Simulation summary

Formula; Space group; Method; net magnetic moment μ [μB per atom]
orthorhombic CoGaTaS5; Pnma, No. 62; r²SCAN+rVV10; 0.00
cubic Li7VAl7Si8; F-43m, No. 216; r2SCAN; 0.00
tetragonal Ba2TiSiP4; I-42d, No. 122; r2SCAN; 0.00
Cs4Sb2I3Cl9; P4mm; HSEsol; 0.00
Pb9Ti5O28; Cmmm; r²SCAN+U+rVV10; 0.00
monoclinic Cu3Cr2F17; P2/c, No. 13; r²SCAN+U+rVV10; 0.00
orthorhombic Si3B3P3H16; I212121, No. 24; r2SCAN; 0.00
L12 TaCo3; Pm-3m; r2SCAN; 0.46